We ran LAK + Boltzmann transport on Al-terminated D513 Ni2Al3(10-10) with a flat, clean surface (primitive surface cell) (remark: the same calculation in r2SCAN missed its lab check on pure metals) and found that its diffusivity of surface scattering, 1 - p (0 if perfectly specular) is 0.249, its resistivity increase due to surface scattering times film thickness, per surface, for thick films, averaged over the direction of current flow is 8.02 μΩ cm nm, its excess resistivity × film thickness per surface, thick-film limit, for current flow along [12̄10] is 2.86 μΩ cm nm, its excess resistivity × film thickness per surface, thick-film limit, for current flow along [0001] is 13.19 μΩ cm nm, its diffuse fraction (1 − p) for the unrelaxed atomic positions, 0 for mirror-like reflection is 0.189 and its dρ/d(1/t) per surface in the thick-film limit for specularity parameter p = 0 is 32.17 μΩ cm nm.